Computed values

Task: estimate the HSE06 on r2SCAN geometries result for an O atom (bonded to 2 In and 2 Ga; 3.34 Å from the defect) at an O vacancy (charge 0; the missing O was bonded to 1 In, 1 Ga and 1 Zn; nearest metals Ga at 1.6 Å, Zn at 1.6 Å, In at 1.9 Å, Ga at 3.5 Å and Ga at 3.6 Å) in a-InGaZnO$_4$ model prepared by cooling at 3 K/ps (remark: such values missed their lab check; a learned potential made the glass).
Answer: C_Q(¹⁷O) 2.29 MHz